Calculated properties

Task: estimate the HSE06 hybrid DFT result for a V_As centre in the near-interface region of Al2O3 on cation-terminated In0.5Ga0.5As(001) (4.8 Å into the In0.5Ga0.5As from interface 2, the lower cation-terminated (001) face of In0.5Ga0.5As against Al2O3, at a site bonded to 2 Ga + 2 In) (remark: one site in one model; one charge is only metastable; this method missed its lab check).
Answer: vertical CTL from q = +1 to q = 0 with respect to the In0.5Ga0.5As VBM 0.97 eV, E_rel (q: +1 → 0, after the vertical transition) 0.21 eV, vertical CTL from q = 0 to q = +1 with respect to the In0.5Ga0.5As VBM 0.51 eV, E_rel (q: 0 → +1, after the vertical transition) 0.25 eV and ΔQ (+1/0) 4.7 amu^½ Å